Simulation summary

1-dimethylamino-2-propanol adsorbed on bare Cu(111), coverage 1.14 per nm², intact by r²SCAN+rVV10 => minimum N-Cu distance between adsorbate N and surface Cu 2.23 Å, largest adsorption-induced change in C-N bond length 0.026 Å, largest adsorption-induced change in C-H bond length 0.015 Å, largest change in C-C bond length on adsorption -0.012 Å